First-principles data

r²SCAN+U fit to orders gives hexagonal perovskite rubidium cobalt trichloride in No. 194 a Curie-Weiss temperature from energy mapping of -31 K.